Computed values

Compound & Symmetry & Method & Density of states within about 0.2 eV of the Fermi level [states/eV per atom] \\
\hline
Ir5 Rh4 & I4/mmm & HISS & 0.689 \\